Ag3UI2Br6 [C2/m, #12] was studied in r2SCAN+U, where its electron effective mass along b equals 3.8 m₀ and its effective mass of electrons at an angle of 2° to the crystallographic c axis equals 26 m₀.
iron(III) oxyfluoride [Pmc21, #26] was studied in r2SCAN+U, where its conduction-band effective mass along a equals 13 m₀ and its electron m* (∥ c) equals 22 m₀.
FrCa(CO3)F [P-62m] was studied in r2SCAN meta-GGA, where its me* (∥ ab) equals 0.46 m₀ and its electron m* (∥ c) equals 0.58 m₀.
NaCrSnF6 [P-31c, #163] was studied in r2SCAN+U, where its me* (∥ ab) equals 3.1 m₀ and its electron m* (∥ c) equals 1.7 m₀.
Within r2SCAN+U, Mg2FeSbO6 [P21/m] is found to have an effective mass of electrons at an angle of 10° to the crystallographic c axis of 26 m₀ and a me* (10° from a*) of 40 m₀.
K3NdAs2S8 [C2/c] was studied in r2SCAN+rVV10, where its electron effective mass me* at 12° to [101] equals 0.80 m₀, its [10−1]-direction electron mass equals 0.99 m₀ and its electron effective mass along b equals 1.2 m₀.
Within r2SCAN meta-GGA, CaMnPa2O8 [Cmmm, #65] is found to have an electron effective mass along b of 10 m₀, a conduction-band effective mass along a of 14 m₀ and an electron m* (∥ c) of 14 m₀.
Within r2SCAN meta-GGA, CsRb2YF6 [C2/m, #12] is found to have a me* at 15° from a of 0.52 m₀, an electron effective mass along b of 0.53 m₀ and an electron effective mass along a direction 15° from the reciprocal axis c* of 0.60 m₀.
Li3Ni4FeO8 [P-1, #2] was studied in r2SCAN+U, where its electron effective mass at 14° from the b axis equals 1.6 m₀, its electron effective mass me* at 21° to [10−1] equals 2.5 m₀ and its electron effective mass along a direction 17° from the reciprocal axis c* equals 3.6 m₀.
Nd4Re2O11 [P42/n, #86] was studied in r2SCAN meta-GGA, where its electron m* (∥ c) equals 7.3 m₀.
Within r2SCAN meta-GGA, LaCuS2 [P21/c, #14] is found to have an electron effective mass along b of 0.50 m₀, an electron effective mass along a direction 26° from the reciprocal axis c* of 0.60 m₀ and a me* at 26° from a of 1.8 m₀.
Cs2MnSn3O8 [R3m, #160] was studied in r2SCAN+U, where its me* (∥ ab) equals 0.34 m₀ and its electron m* (∥ c) equals 0.56 m₀.